At the HSE06 at r2SCAN's lattice level, interstitial P in zinc-blende GaP (F-43m) (charge +1, Cs symmetry) (remark: further local modes may be missing) shows a mean distance from P to 2 P neighbours (for the defect's P, 64-site cell, one k-point) of 2.193 Å.